DFT results

## clean Ru(0001), surface Ru atom (bonded to 9 Ru, and to Al of the adsorbate; level with the adsorbate-free surface's top heavy atom; one of 2 alike) beside reacted AlHMe2 (split into CH4Al (on Ru) and CH3 (on Ru)), adsorbate coverage of 0.99 per nm²
r²SCAN on r²SCAN+rVV10 geometries results
remark: other products may be lower
Bader charge of Ru (ground state): -0.39 e
Bader charge of Ru (with the core hole, counting its charge): -0.60 e